Computed values

AgAu15In4 [P4/mmm] by r2SCAN -> C_abs/V of a small sphere in water (400–700 nm) 25 μm²/μm³, C_abs/V of a small sphere in water (700–1350 nm) 2.0 μm²/μm³
AlMgPd5 [P4/mmm] by r2SCAN -> C_abs/V of a small sphere in water (400–700 nm) 19 μm²/μm³, C_abs/V of a small sphere in water (700–1350 nm) 6.4 μm²/μm³